DFT results

Crystal & Symmetry & Case & Theory & Result & lab value \\
\hline
Y2S3 & P63/m & - & r²SCAN & mass per unit volume 3.06 g cm⁻³; decomposition energy (negative if stable) 87 meV atom⁻¹; atomization energy per atom 5.74 eV atom⁻¹ & Y2S3 (P21/m): cohesive energy = 5.91 eV per atom (heats of formation); Y2S3 (monoclinic, P21/m): density = 3.91 g/cm³ \\
Zr2O & Pnnm & (111) surface & r²SCAN & WF 3.54 eV & - \\